r2SCAN gives the (21-30) face of 4H-ZnS (P6_3mc) (outermost layer ZnS, subsurface Zn2S2, from the bulk band edges) an electron affinity of 3.60 eV. As measured, ZnS (zincblende, F-43m) has an electron affinity of 3.9 eV.
r2SCAN gives the Se–Se complex (Se(P)–Se(P)) in InP a lowest energy found relative to the nearest pair (charge +2, 5.91 Å apart) of -0.08 eV.
HSE06 gives F incorporated on the O sublattice in cubic In2O3 (remark: shallow levels aren't counted) an only stable charge of 1 e.
r²SCAN+rVV10 with HSE06 band edges predicts that F incorporated on the S sublattice in delta-GeS2 (I4_1/acd) (Wyckoff 16d, x = 0, y = 0.25, z = 0.01, optimal growth conditions for forming this defect) has a formation energy with Fermi level in mid gap of 1.27 eV.
HSE06 predicts that AcMgGeBr (R-3m) has a computed layer band gap of 1.46 eV.
r2SCAN gives the (10-1) face of titanite-type CaGe2O5 (C2/c) (outermost layer a half layer of GeO2, subsurface O) a surface energy of 1.06 J/m2.
r2SCAN predicts that the (011) face of Ca2RhCuIn (Imm2) (outermost layer Ca, subsurface Cu) has a work function of 2.93 eV.
r²SCAN with HSE06 band edges gives Te vacancy in Be5Te3Se2 (I-4m2) (site 4f at 0 0.5 0.64, in the growth that favours it most) a formation energy with Fermi level in mid gap of 3.50 eV.
r2SCAN predicts that the (001) surface of Zn2GeAs3 (Cc) (ending in Zn2Ge over 3 As and, on the other side, ending in 3 As over Zn2Ge) has a mean surface energy of 0.42 J/m² and a mean tensile surface stress averaged over directions of -0.2 N/m.
r²SCAN on a learned potential's paths predicts that Pt migration by the interstitial mechanism in BaPt5 (P6/mmm) (path: the easiest) has a migration barrier of 1.57 eV.
r2SCAN predicts that the (20-1) face of Ru2O5 (C2/c) (outermost layer O (out of 5 O), subsurface a half layer of Ru, 4 O (out of 5 O) and 2 Ru) has an outer atoms move out from slab middle (O) of 0.44 Å.
r2SCAN gives the (10-10) face of GdAuSn (P6_3mc) (outermost layer a half layer of Gd, subsurface AuSn) a work function of 2.64 eV.
r²SCAN with HSE06 band edges predicts that Si incorporated on the Al sublattice in monoclinic AlNbO4 (remark: further charges may be stable) has an emission width at 300 K (hole capture at charge 0) of 0.67 eV.
HSE06 gives the (011) face of Na2CaP2O7 (P-1) (outermost layer Ca, subsurface 2 O, from the bulk band edges) an electron affinity of -0.35 eV.
r2SCAN gives the (111) face of BaSrMg2 (Fm-3m) (outermost layer a half layer of Sr, subsurface Mg) a tensile surface stress averaged over directions of 0.1 N/m.
HSE06 predicts that Cd on In's site in zinc-blende InAs (F-43m) has a transition level above valence band (0/-1) of 0.02 eV and a transition level below conduction band (0/-1) of 0.40 eV. Experimentally, InAs (F-43m) has a defect level above the valence band of 20 meV, or 0.02 eV (for Cd, acceptor).